DFT results

initially bare Ru(0001), after adsorbing 11.9 O per nm², reaction 1/2 O2(g) → O(surface), 0.76 nm² cell
functional: rev-vdW-DF2//r2SCAN+rVV10
remark: r2SCAN+rVV10 missed its lab check
mean ΔE_rxn from zero up to this coverage: -2.57 eV
mean energy change of the reaction on going from 7.9 nm⁻² to this coverage: -2.10 eV

Br-exchanged β-Si3N4(0001) (initially 6.0 NH2 and 6.0 NH per nm², 0.7 NH2 per nm² replaced by Br), reaction NH2(surface) + HBr(g) → Br(surface) + NH3(g), 1.50 nm² cell
functional: HSE06//r2SCAN+rVV10
remark: not checked against measurements
mean ΔE_rxn from zero up to this coverage: -0.37 eV

initially bare wurtzite ZnO(10-10), after replacing 3.0 O per nm² by 2 F each, reaction O(surface) + 2 HF(g) → 2 F(surface) + H2O(g), 1.34 nm² cell
functional: rev-vdW-DF2//r2SCAN+rVV10
remark: not checked against measurements
mean ΔE_rxn from zero up to this coverage: -1.46 eV
mean energy change of the reaction on going from 1.5 nm⁻² to this coverage: -1.42 eV

H-saturated Si(111) (one H bonded to each top Si atom) after 2.6 HCl per nm² have been adsorbed, reaction HCl(g) → HCl(surface, split or whole), 1.15 nm² cell
functional: RPA@PBEsol//r2SCAN+rVV10
remark: r2SCAN+rVV10 missed its lab check on metals; a rebuilt layer, which a real surface needn't reach
mean ΔE_rxn from zero up to this coverage: -0.45 eV

O/NiAl(110) with 4.3 O atoms nm⁻² adsorbed on the originally clean surface, reaction H2O(g) → O(surface) + H2(g), 0.92 nm² cell
functional: RPBE//r2SCAN+rVV10
remark: r2SCAN+rVV10 missed its lab check
mean ΔE_rxn from zero up to this coverage: -0.61 eV

F-terminated α-cristobalite SiO2(101) surface (4.9 F/nm²) after replacement of 0.6 O atoms per nm² with 2 F each, reaction O(surface) + 2 HF(g) → 2 F(surface) + H2O(g), 1.63 nm² cell
functional: HSE06//r2SCAN+rVV10
remark: not checked against measurements
mean ΔE_rxn from zero up to this coverage: -0.66 eV

HfO2(-111) in the monoclinic phase, hydroxylated, with 2.3 atop and 2.3 bridge-site OH per nm² and 1.5 OH per nm² exchanged for Br, reaction OH(surface) + 1/2 Br2(g) → Br(surface) + 1/2 O2(g) + 1/2 H2(g), 1.31 nm² cell
functional: RPBE//r2SCAN+rVV10
remark: not checked against measurements
mean ΔE_rxn from zero up to this coverage: 1.49 eV

TiN(111), with a full layer of O in the places of the next N, after adsorbing 3.2 F per nm², reaction F(g) → F(surface), 0.93 nm² cell
functional: RPBE//r2SCAN+rVV10
remark: not checked against measurements; a rebuilt layer, which a real surface needn't reach
mean ΔE_rxn from zero up to this coverage: -5.06 eV